When Al4Fe5W(101) (space group P4/mmm) (film thickness 11.3 Å) is calculated with PBEsol, the surface formation energy is 2.82 J/m^2.
When TlSe-type GaInSe2(100) (space group I4/mcm) (film thickness 4.1 Å) is calculated with r²SCAN+SOC (remark: doubtful: it includes the strain energy of another functional's geometry), the surface formation energy is 0.30 J/m^2.
We ran SevenNet-l3i5 (machine-learned potential) on AlAs4Ga4Sb(11-20) (space group R3m) (film thickness 8.1 Å) and found that its surface formation energy is 0.52 J/m^2.
When Au2Cu3InSn6(10-10) (space group P-3m1) (film thickness 3.7 Å) is calculated with r2SCAN, the surface formation energy is 0.54 J/m^2.
We ran MACE-MPA-0 (machine-learned potential) on BaO2Sr(11-20) (space group P-6m2) (film thickness 5.5 Å) and found that its surface formation energy is 0.76 J/m^2.
When C2Hf3Sn2Zr(11-20) (space group P3m1) (film thickness 8.3 Å) is calculated with PBEsol, the surface formation energy is 2.23 J/m^2.
When InSb2Zn2(11-20) (space group P-3m1) (film thickness 4.3 Å) is calculated with r2SCAN, the surface formation energy is 0.37 J/m^2.
We ran r2SCAN on FeNi3(110) (space group P4/mmm) (film thickness 5.2 Å) and found that its surface formation energy is 2.49 J/m^2.
We ran r2SCAN on Al3Cu7(110) (space group C2/m) (film thickness 3.6 Å) (remark: doubtful: it includes the strain energy of another functional's geometry) and found that its surface formation energy is 1.60 J/m^2.
When V2W5(001) (space group C2/m) (film thickness 20.6 Å) is calculated with r2SCAN, the surface formation energy is 4.00 J/m^2.
We ran PBEsol on PtTi(001) (space group Pnma) (film thickness 10.9 Å) and found that its surface formation energy is 2.19 J/m^2.
When Ag2AsSbSr(100) (space group P4/nmm) (film thickness 9.2 Å) is calculated with MS1 (remark: doubtful: it includes the strain energy of another functional's geometry), the surface formation energy is 0.63 J/m^2.
We ran r²SCAN+rVV10 on the (100) surface of LaCuNiGe2 (space group P4/nmm) (8.4 Å film) and found that its surface formation energy is 1.57 J/m^2.
When NbSbSi(100) (space group P4/nmm) (film thickness 3.6 Å) is calculated with r2SCAN, the surface formation energy is 1.64 J/m^2.
When FeTa(110) (space group Pm-3m) (film thickness 8.6 Å) is calculated with EAM (force field), the surface formation energy is 2.34 J/m^2.
When IrMg4Rh3(10-10) (space group R-3m) (film thickness 3.8 Å) is calculated with optB88-vdW (remark: doubtful: it includes the strain energy of another functional's geometry), the surface formation energy is 1.51 J/m^2.
We ran PBEsol on Fe2Ni2Pd(100) (space group P4/mbm) (film thickness 6.7 Å) and found that its surface formation energy is 2.23 J/m^2.
When Pt2ScSrZn(100) (space group I-4m2) (film thickness 6.3 Å) is calculated with PBEsol, the surface formation energy is 1.16 J/m^2.
We ran PBEsol on CHfNbSn(11-20) (space group P63mc) (film thickness 8.1 Å) and found that its surface formation energy is 2.15 J/m^2.
We ran LDA on MgRbSb(100) (space group P4/nmm) (film thickness 17.0 Å) and found that its surface formation energy is 0.51 J/m^2.
We ran HSEsol on the (11-20) surface of CsSnBi (space group P63mc) (9.2 Å film) (remark: doubtful: it includes the strain energy of another functional's geometry) and found that its surface formation energy is 0.37 J/m^2.
When Ca2Ni(100) (space group Cmcm) (film thickness 8.3 Å) is calculated with r²SCAN+rVV10 (remark: doubtful: it includes the strain energy of another functional's geometry), the surface formation energy is 0.80 J/m^2.
We ran r²SCAN+SOC on Ba5GaMg4(110) (space group P4/mmm) (film thickness 8.8 Å) (remark: doubtful: it includes the strain energy of another functional's geometry) and found that its surface formation energy is 0.45 J/m^2.
We ran r²SCAN+SOC on the (10-10) surface of Cs2SnCl6 (space group P-3m1) (6.2 Å film) and found that its surface formation energy is 0.13 J/m^2.
When C2NbTa(001) (space group I41/amd) (film thickness 4.4 Å) is calculated with r²SCAN+SOC (remark: doubtful: it includes the strain energy of another functional's geometry), the surface formation energy is 1.74 J/m^2.
When the (110) surface of Y3AgZn2 (space group P4/mmm) (10.0 Å film) is calculated with WC (remark: doubtful: it includes the strain energy of another functional's geometry), the surface formation energy is 1.35 J/m^2.
When Cu5GePd6(010) (space group Cmmm) (film thickness 18.9 Å) is calculated with r2SCAN, the surface formation energy is 1.62 J/m^2.
We ran r²SCAN+SOC on Au4GeMg5(101) (space group P4/mmm) (film thickness 9.5 Å) (remark: doubtful: it includes the strain energy of another functional's geometry) and found that its surface formation energy is 1.08 J/m^2.
When the (10-10) surface of Ca2Mg6Y (space group P6/mmm) (7.9 Å film) is calculated with PBEsol, the surface formation energy is 0.74 J/m^2.
We ran rVV10 on the (0001) surface of NbRu3 (space group P63/mmc) (8.7 Å film) (remark: doubtful: it includes the strain energy of another functional's geometry) and found that its surface formation energy is 2.35 J/m^2.
We ran SevenNet-l3i5+D3(BJ) (machine-learned potential) on O6SbSr2Y(11-20) (space group R-3) (film thickness 8.8 Å) and found that its surface formation energy is 1.37 J/m^2.
We ran vdW-DF-C09 on the (100) surface of TaIrZn2 (space group I-4m2) (8.3 Å film) (remark: doubtful: it includes the strain energy of another functional's geometry) and found that its surface formation energy is 2.76 J/m^2.